Compound; Symmetry; System; Theory; Remark; Barrier to splitting gaseous H2 in RPBE [eV]; Transition-state energy for splitting H2 in RPBE [eV]
SrMg4Pd2; P42/mnm; (100) surface; RPBE; on (100), next to Pd and Sr; 0.48; 0.48
NdNi2Ge2; I4/mmm; (103) surface; RPBE; on (103), next to Ni; 0.41; 0.41